DFT results

With r²SCAN+rVV10, we obtain for ZrGeSi [F222] an E_form of -0.56 eV per atom.
With SevenNet-l3i5+D3(BJ) (machine-learned potential), we obtain for Y₂HfTiO₇ (yttrium hafnium titanium oxide) [Cm] an E_form of -3.44 eV per atom.
Calculations on Ru₂FeSi (ruthenium iron silicide) [Fm3̄m] with r2SCAN yield an E_form of -0.45 eV per atom.
With MACE-MPA-0 (machine-learned potential), we obtain for Ga₂AlSbAs₂ [P3m1] an E_form of -0.27 eV per atom.